Calculated properties

compound	space group	case	theory	remark	result
amorphous gallium zinc oxide with an atomic Ga:Zn ratio of 1:5	-	O atom (bonded to 1 Ga and 3 Zn at 1.91 to 2.14 Å), defect-free quenched configuration #7	LAK on r2SCAN geometries	such values missed their lab check; a learned potential made the glass	quadrupole coupling C_Q of ¹⁷O -2.43 MHz
gas-phase reaction Mo(MeCp)(CO)2(NO) → Mo(CO)2(NO) + MeCp	-	-	a collision-limit estimate on CCSD(T)//PBE0-D3(BJ)	not checked against measurements; a large T1 diagnostic; the program warned about an electronic state	log10 of an upper bound on the high-pressure rate constant in s⁻¹ (200 °C) -35.7; log10 of an upper bound on the high-pressure rate constant in s⁻¹ (300 °C) -25.8; log10 of an upper bound on the high-pressure rate constant in s⁻¹ (400 °C) -18.8
InGaZnO4 (R3m) with Pb on 11.1% of the In sites (1.4×10²¹ cm⁻³)	-	crystal with Ga and Zn in separate layers, periodic array of neutral dopants, at the undoped r2SCAN lattice, no spin-orbit coupling	TASK on r2SCAN geometries	not checked against measurements; the conduction band edge is ill-defined	shift on doping of the lowest level into which the conduction band edge splits (minority spin) -0.871 eV; spectral weight of the lowest level into which the conduction band edge splits (minority spin) 52 %; shift on doping of the second-lowest level into which the conduction band edge splits (minority spin) 0.686 eV; spectral weight of the second-lowest level into which the conduction band edge splits (minority spin) 47 %
substitutional Cu on the Sc site at the Al3Sc(111)/Ti(0001) coincidence interface	-	in place of scandium at 1.3 Å from the interface, solute coverage of one atom per 0.87 nm², 1 surface cells matched to 4, twisted by 0°, titanium under -1.6% and -1.6% strain	r²SCAN	not checked against measurements; an idealized interface, with no sites tried inside the Ti	segregation energy from a substitutional site in bulk Al3Sc (negative if bound) -1.23 eV
amorphous HfO2 on amorphous In2O3	-	Al on In's site with added H (charge +3; 4.1 Å into the amorphous In2O3 from the interface; nearest its centre are O at 1.1 Å, Al at 1.6 Å and H at 1.6 Å) in a stack	PBEsol on HSE06 geometries	atoms' shifts narrowly missed their lab check; one small model of the interface; includes a wider rearrangement of the stack	initial-state In 3d binding-energy shift caused by the defect (one atom 3.1 Å from the defect's centre) 0.48 eV; initial-state O 1s binding-energy shift caused by the defect (one atom 3.3 Å from the defect's centre) 0.30 eV; initial-state O 1s binding-energy shift caused by the defect (one atom 3.5 Å from the defect's centre) 0.31 eV; initial-state In 3d binding-energy shift caused by the defect (one atom 3.6 Å from the defect's centre) 0.48 eV; initial-state O 1s binding-energy shift caused by the defect (one atom 3.8 Å from the defect's centre) 0.37 eV; initial-state In 3d binding-energy shift caused by the defect (one atom 3.8 Å from the defect's centre) 0.41 eV
wurtzite GaN	P63mc	B on Ga's site next to P on N's site, charge +1, spin 1/2, about Cs symmetry, nucleus: Ga with 3 N at 1.92 to 1.93 Å and 1 P at 2.26 Å, 2.26 Å from the atom with the most spin	PBEsol on HSE06 geometries	this charge is never the stable one	quadrupole coupling eQVzz/h of ⁶⁹Ga 9.77 MHz; net spin on the atom (in its Voronoi cell) 0.008 electrons
rock-salt ZrN	-	Ni incorporated on the Zr sublattice	RPBE	not checked against measurements	lowest principal value of the elastic dipole (positive if it expands the crystal) -2.1 eV; middle principal value of the elastic dipole (positive if it expands the crystal) -2.1 eV; highest principal value of the elastic dipole (positive if it expands the crystal) 2.4 eV
p-OSG (SiCOH) with 2 CH3 per 3 Si (cell composition Si27C18O45H54)	-	reaction Si-CH3 + HBr → Si-Br + CH4 of one molecule with one Si-CH3 bond, for one 1.84 Å Si–C bond selected for low transition-state energy, attacked Si coordinated by 3 O and 1 C, leaving C by 3 H and 1 Si, at 111°, 111° and 112° to the breaking bond	r2SCAN+rVV10	this method missed its lab check on reaction energies; the glass is a bond-switching model	reaction energy (from the free gas and the empty glass, with the by-product removed to the gas, negative if favourable) -1.04 eV
4H-SiC	-	Ga incorporated on the Si sublattice paired with F incorporated on the C sublattice, 4H polytype, charge +1, spin 1/2, on the hexagonal site of Si and the quasi-cubic site of C, about C1 symmetry, nucleus: F with 2 Si at 1.87 to 1.88 Å, part of the defect, 2.57 Å from the atom with the most spin	HSE	this charge is never the stable one; in a test radical the isotropic part was over 25% off the all-electron value	principal ¹⁹F hyperfine value (smallest in size) 1605 MHz; principal ¹⁹F hyperfine value (middle in size) 1609 MHz; principal ¹⁹F hyperfine value (largest in size) 1787 MHz; core-polarization part of the isotropic ¹⁹F hyperfine coupling -4.21 MHz
the gas-phase ligand exchange HfI4 + SiH2Cl2 → HfHI3 + SiHCl2I	-	-	transition-state theory with Eckart tunneling on CCSD(T)//ωB97X-D3(BJ)	not checked against measurements; its basis overbinds saddles with such heavy atoms, so the barrier is probably too low	log10 of the rate constant in cm³ molecule⁻¹ s⁻¹ (100 °C, high-pressure limit) -29.5; log10 of the rate constant in cm³ molecule⁻¹ s⁻¹ (200 °C, high-pressure limit) -26.4; log10 of the rate constant in cm³ molecule⁻¹ s⁻¹ (300 °C, high-pressure limit) -24.4; log10 of the rate constant in cm³ molecule⁻¹ s⁻¹ (400 °C, high-pressure limit) -22.9
C2H5 on Ru(0001) precovered with C6H10 (2,3-dimethylbutadiene) at 1.3 per nm²	-	1.59 nm² cell, dmbd: 2,3-dimethylbutadiene	r2SCAN+rVV10//rev-vdW-DF2	the same calculation in rev-vdW-DF2 missed its lab check on clean surfaces; the clean surface's cell may differ in width	change in adsorption energy from the clean surface (positive if weaker) 0.20 eV
amorphous indium zinc oxide with an atomic In:Zn ratio of 1:5	-	Zn atom (bonded to 4 O; 2.37 Å from the defect) at interstitial H (charge -1; as a hydroxyl; nearest metals Zn at 2.4 Å, Zn at 2.4 Å, Zn at 2.7 Å, Zn at 2.7 Å and Zn at 3.0 Å)	LAK on r2SCAN geometries	such values missed their lab check; a learned potential made the glass; it may ionize in a larger cell; metals trap two of the electrons, and in HSE06 such forms are almost never as stable as charge +1; includes a lasting rearrangement of the glass	quadrupole coupling C_Q of ⁶⁷Zn -12.2 MHz
β-phase Si3N4 (0001) surface with areal densities of 6.0 NH2/nm² and 6.0 NH/nm²	-	band of the symmetric N-H stretch of NH2 bonded to Hf and N (one mode per cell) at the reacting site after the step N-HfCl3* + N2H4 → N-HfCl2(NHNH2)* + HCl (earlier: HfCl4 binds at N-H and loses Cl as HCl), supercell cross-section 1.5 nm²	rev-vdW-DF2	the product may have lower forms	mean length of the stretching bonds 1.026 Å
amorphous indium gallium oxide with an atomic In:Ga ratio of 1:5	-	O atom (bonded to 3 Ga; 2.78 Å from the defect) at an O vacancy (charge 0; the missing O was bonded to 1 In and 2 Ga; nearest metals Ga at 1.4 Å, In at 1.7 Å, Ga at 2.6 Å, Ga at 3.5 Å and Ga at 3.5 Å)	r²SCAN	such values missed their lab check; a learned potential made the glass; includes a lasting rearrangement of the glass	quadrupole coupling C_Q of ¹⁷O 4.68 MHz; field-gradient asymmetry η 0.74
trigonal Al3 Cu2	P-3m1, No. 164	substrate-free layer, 2.91 nm thick, parallel to the (10-10) plane, 25-atomic-layer slab with two Al-terminated surfaces	r²SCAN	not checked against measurements	excess energy over the bulk crystal (0 K, surplus atoms referred to Al metal) 0.088 eV/atom; excess energy per nominal surface area (0 K, surplus atoms referred to Al metal) 1.42 J/m²
amorphous indium gallium oxide with an atomic In:Ga ratio of 2:1	-	O atom (bonded to 3 In and 1 Ga; 3.01 Å from the defect) at an O vacancy (charge +2; the missing O was bonded to 1 In and 2 Ga; nearest metals Ga at 2.1 Å, In at 2.2 Å, Ga at 2.6 Å, Ga at 2.8 Å and In at 3.6 Å)	LAK on r2SCAN geometries	such values missed their lab check; a learned potential made the glass; includes a lasting rearrangement of the glass	quadrupole coupling C_Q of ¹⁷O -3.05 MHz
free-standing (011) slab of antipolar orthorhombic (Pbca) Hf0.5Zr0.5O2 with 8 cation layers	-	6 H2O adsorbed on each side of the slab per 73 Å² cell, Hf and Zr on alternating planes, indexed to a 10.0 × 5.2 × 5.1 Å bulk cell	one-shot HSE06 on r2SCAN+rVV10 orbitals and geometries	not checked against measurements	energy relative to the bulk monoclinic (P21/c) phase and free H2O at 0 K 34.4 meV per cation; energy of the crystal that it was cut from relative to the bulk monoclinic (P21/c) phase 54.8 meV per cation
Ge(100)-(2×1) with two H atoms per dimer, one at each end	-	C atom (in C9H17N2Zr; bonded to H, 2 C and Zr; one of 5 alike) of the adsorbed product of the step Ge-H* + ZrCp(NMe2)3 → Ge-Zr(C5H5)(NMe2)2* + HNMe2, surface coverage 0.78 nm⁻²	PBEsol ΔSCF on r2SCAN+rVV10 geometries	its lab check passed, but had no case like this; the product may have lower forms	core-level C 1s binding energy (from the vacuum level of the adsorbate-free surface, calibrated to one measured line) 289.67 eV
Si-O bond of Si(OH)2-O in the Si(OH)2O(SiH2O)3 ring broken by aqueous H2F3⁻, as a cluster model of SiO2	-	associative pathway, 3 additional explicit waters, etchant concentration 1 mol/L	r2SCAN-D4/SMD//B3LYP-D4	this method missed its lab check	Gibbs energy barrier at 25 °C (largest rise from the reactants or any minimum reached first) 31.1 kJ/mol; log10 of the Eyring rate per bond in s⁻¹ (25 °C, 1 mol/L of etchant) 7.3
reaction Hf(MeCp)2* → Hf(cyclo[C(CH2)CHCHCHCH])(MeCp)* + H* on Hf/N-terminated HfN(100)	-	-	harmonic transition-state theory on rev-vdW-DF2	this method missed its lab check on barriers; an adsorbate's ring lies on the surface, and has nearly left its metal; the barrier may be too low, as DFT didn't follow the whole path	log10 of the backward rate constant in s⁻¹ (300 °C, per site at unit coverages) -1.0
hydroxyl-covered monoclinic HfO2(-111) with OH densities of 2.3 nm⁻² (terminal) and 2.3 nm⁻² (bridging)	-	surface O atom (bonded to H and Hf, and to Ta of the adsorbate; 0.1 Å above the adsorbate-free surface's top heavy atom) beside the adsorbed product of the step O-H* + Ta(NMe2)5 → O-Ta(NMe2)4* + HNMe2, surface coverage 0.76 nm⁻²	r2SCAN on r2SCAN+rVV10 geometries	the product may have lower forms	Bader charge of O (ground state) -1.30 e; Bader charge of O (with the core hole, counting its charge) -0.83 e
oxygen vacancy with 2 added hydrogen atoms near the interface of SiO2 deposited on 4H-SiC(11-20)	-	0.6 Å deep in a-SiO2, measured from interface 1	HSE	one site in one model; the passivant doesn't stay bonded at the defect; the defect moves or rebonds away from this site; this method missed its lab check	isotropic Si-29 hyperfine coupling of the atom with the most spin (charge state +1) -534.1 MHz
COOH on CO/Ir(111) at a precoverage of 7.8 CO/nm²	-	cell cross-section 1.03 nm^2	rev-vdW-DF2	the layer rearranges into a higher form than its reference, and a lower one may exist	shortest bond from adsorbate O to surface Ir 2.13 Å; shortest bond from adsorbate C to surface Ir 2.01 Å; longest O-C bond length within the adsorbate 1.32 Å; O-H bond length within the adsorbate 0.98 Å
the aqueous cleavage of the Si-O bond of Si(CH3)2-O in the ring Si(CH3)2O(SiH2O) (a cluster model of a low-k organosilicate) by F⁻	-	3 further explicit waters, etchant at 1 mol/L, associative path	ωB97M-V/SMD//B3LYP-D4	this method missed its lab check	Gibbs energy barrier at 25 °C (largest rise from the reactants or any minimum reached first) 34.7 kJ/mol; log10 of the Eyring rate per bond in s⁻¹ (25 °C, 1 mol/L of etchant) 6.7; log10 of the second-order Eyring rate constant per bond in L mol⁻¹ s⁻¹ (25 °C, dilute limit) 6.7